Zr3SnO8 (space group P-43m) by DFT-r2SCAN => theoretical density 6.41 g/cm^3, signed distance to the hull of all other phases (positive above) 48 meV atom⁻¹, atomisation energy per atom 6.81 eV/atom
Ti4O5 (space group I4/m) by DFT-r2SCAN => theoretical density 5.00 g/cm^3, signed distance to the hull of all other phases (positive above) 56 meV atom⁻¹, atomisation energy per atom 6.61 eV/atom, electronic density of states at the Fermi level N(E_F) 0.39 per eV per atom